Simulation summary

4H-SiC (space group P6₃mc, #186), (Si_C–Mg_Si) defect complex, 4H polytype, charge +1, spin 1/2, on the hexagonal site of Si and the quasi-cubic site of C, about Cs symmetry, nucleus: Si with 3 C at 1.86 to 1.89 Å and 1 Si at 2.47 Å, 2.47 Å from the atom with the most spin, mean of 2 alike / PBEsol on HSE06 geometries (remark: this charge is never the stable one; the isotropic part lacks core polarization) / ²⁹Si isotropic hyperfine coupling constant: -92.2 MHz / b(²⁹Si) (A∥ = a + 2b): -19.7 MHz
diamond cubic Si, (Nᵢ–S_Si) defect complex, charge 0, spin 1/2, about Cs symmetry, nucleus: Si with 4 Si at 2.35 to 2.36 Å, 3.87 Å from the atom with the most spin / DD-PBE0 on HSE06 geometries (remark: the cell is far too small for this state; the isotropic part lacks core polarization) / ²⁹Si isotropic hyperfine coupling constant: -20.6 MHz / b(²⁹Si) (A∥ = a + 2b): -0.66 MHz